Computed values

HSE06 predicts that Cd2MgO4Zn [Pm] has a volume of 13.9 Å³/atom.

rMS-RPBEl gives Ba4SSe3 [Pmmm] a volume of 36.8 Å³/atom.

PBEsol gives zinc oxide [P6_3mc] (ε_biax = +0.5% in the (11-20) plane) a volume of 11.8 Å³/atom.

PET-OMAD-S (machine-learned potential) predicts that Cd4Mg2SSeTe4 [C2] has a volume of 27.6 Å³/atom.

PET-OMAD-S (machine-learned potential) gives Ag2LaZn2 [Fmmm] a volume of 20.1 Å³/atom.

rev-vdW-DF2 predicts that In2Ti5W [I4/mmm] has a volume of 17.5 Å³/atom.

HSE06+D3(BJ) gives 1T-zirconium ditelluride (under uniaxial strain of +1.5% in the [1-100] direction) a volume of 28.0 Å³/atom.

LDA predicts that CdHg3ZnS5 [R3m] has a volume of 23.4 Å³/atom.

r2SCAN predicts that Sc3HfZr2Ni6 [C2/m] has a volume of 15.9 Å³/atom.

LAK gives Hf2Ti2O [P4/mmm] a volume of 16.8 Å³/atom.

LDA gives AuInLiY [F-43m] a volume of 18.7 Å³/atom.

SevenNet-l3i5 (machine-learned potential) predicts that IrNi5 [Cmmm] has a volume of 11.4 Å³/atom.